Calculated properties

Formula; Space group; System; Functional; Remark; Result; measured
PdCo₂GeSi₂; No. 123; at 3 GPa; PBEsol+SOC; -; magnetic moment per atom 0.17 μ_B/atom; -
NpMn2Si2; I4/mmm; -; DFT-LDA; -; magnetic moment per atom 1.30 μ_B/atom; -
iron titanium silicide (FeTi₂Si₂); No. 127; biaxial ε∥ = +1.5%, (100) plane; PBEsol+DMFT; -; "largest local d moment surviving at long times in the paramagnet 0.679 μB; max. d-shell μ_inst 1.808 μB; ratio of the quasiparticle effective mass to the band mass 1.784"; -
hafnium palladium nitride (Hf₂PdN); No. 63; +3% strain applied along the [100] axis; DFT (PBEsol); -; mean atomic volume 14.8 Å3/atom; -
CuZn2Ge; P63/mmc; on the lattice of IrZn2Ge; DFT (r2SCAN); -; "avg. NN distance rNN 2.523 Å; average Cu-site bond length (11 nearest neighbors) 2.676 Å"; -
tungsten molybdenum vanadium telluride (W₂MoVTe₈); No. 156; biaxial ε∥ = +1.5%, (0001) plane; rev-vdW-DF2; -; magnetic moment per atom 0.07 μ_B/atom; -
palladium thallium fluoride (PdTl₂F₆); No. 164; -; DFT (PBEsol); without LO-TO splitting; highest phonon wavenumber at q = 0 (without LO–TO splitting) 550 cm-1; -
copper strontium tin selenide (Cu₂SrSnSe₄); No. 121; at 6 GPa; mBJ; -; computed minimum direct band gap 0.387 eV; -
InBiOS₂; No. 129; -; DFT-LDA; -; direction-averaged hole mass mh (harmonic mean) 0.775 m_e; -
Sn₃As₂Se₆; No. 147; -; DFT-LDA; -; DOS near EF (about ±0.4 eV) 0.141 states/eV per atom; -
intermetallic MnFe₂PtNi₄; No. 123; -; DFT (PBEsol); -; "longitudinal sound speed in the polycrystalline material 5.503 km/s; polycrystalline transverse sound velocity 2.962 km/s; Debye temperature derived from elastic moduli 436.8 K"; -
intermetallic W₁₆AgAu; No. 12; -; DFT (r2SCAN); -; ΔHf 0.28 eV atom⁻¹; -
ZnAl2SiN4; I-42m; -; hybrid DFT (HSE06); -; computed energy gap 4.54 eV; -
Li3N; P6/mmm; +2.4% biaxial strain in the (0001) plane, other dimensions held; TASK; -; direction-averaged hole mass mh (harmonic mean) 1.438 m_e; -
ordered ZrSe₂.₅S₀.₅; No. 6; -; r2SCAN+D3(BJ); -; "crystallographic density Dx 5.397 g cm⁻³; avg. NN distance rNN 2.492 Å; lattice parameter a 5.388 Å; cell length b 3.742 Å; c 9.374 Å; β angle of the conventional unit cell 97.28 deg"; -
yttrium scandium copper oxide (YScCu₂O₄); No. 164; -; SevenNet-l3i5 (machine-learned potential); -; ΔHf -2.34 eV atom⁻¹; -
Al₃In₄P₆Sb; No. 160; -; PET-OMAD-S (machine-learned potential); without LO-TO splitting; highest phonon wavenumber at q = 0 (without LO–TO splitting) 438 cm-1; -
intermetallic HfMnAuRh; No. 216; same cell size and shape as HfMnIrRh; DFT-LDA; -; magnetic moment per atom 1.03 μ_B/atom; -
ordered In₀.₂Al₀.₈P₀.₈As₀.₂; No. 44; -; DFT (r2SCAN); -; mean atomic volume 21.9 Å3/atom; -
anti-CdI2-type dititanium monoxide; No. 164; +1% strain applied along the [0001] axis; DFT (r2SCAN); -; avg. transverse strain εT -0.253 %; -
HgInTeI; P3m1; +1.6% biaxial strain in the (0001) plane, other dimensions held; MGGAC; -; direction-averaged hole mass mh (harmonic mean) 0.434 m_e; -
Ga₄NP₂As; No. 8; -1.5% strain applied along the [001] axis; DFT (PBEsol); -; "total energy per atom referenced to zero strain 1.811 meV per atom; σ (uniaxial, tension positive) -2.102 GPa"; -
ferrous telluride (FeTe); No. 194; -; MS2; -; "DOS near EF (about ±0.2 eV) 1.006 states/eV per atom; mean Fermi velocity ⟨vF⟩ 2.954 10⁵ m/s; spin polarization near the Fermi level -35.99 %; largest atomic spin magnetic moment 2.355 μB"; FeTe (P4/nmm): ordered moment = 2 μB (for Fe)
Be₂KBO₃Cl₂; No. 155; -; SCAN; -; direction-averaged hole mass mh (harmonic mean) 2.065 m_e; -
Al₂B₂P₃N; No. 156; -; PET-OMAD-S (machine-learned potential); -; "GH 76.77 GPa; polycrystalline Young's modulus (Hill) 193.1 GPa; C11 216.9 GPa; C12 56.38 GPa; C13 95.50 GPa; C33 298.0 GPa"; -
ordered ZnS₀.₅Se₀.₅; No. 156; -; r2SCANh; -; computed minimum direct band gap 2.726 eV; -
C6Br4O6Ru2; C2/m; +1.2% shear strain between [100] and [010]; GAM; doubtful; electron effective mass m* 3.87 m_e; -
potassium thallium arsenide (K₂TlAs); No. 38; -; hybrid DFT (HSE06); -; electron effective mass m* 0.63 m_e; -
Au5PbGe; P4/mmm; -; DFT (r2SCAN); without LO-TO splitting; highest phonon wavenumber at q = 0 (without LO–TO splitting) 160 cm-1; -
yttrium indium arsenide (YIn₂As₃); No. 139; -; DFT (r2SCAN); -; ΔHf -0.65 eV atom⁻¹; -
GaB4NP4; R3m; -; MACE-MPA-0 (machine-learned potential); -; bulk modulus B0 155 GPa; -
CH₃GeNO; No. 62; at 6 GPa; r2SCAN+D3(BJ); -; mean atomic volume 9.6 Å3/atom; -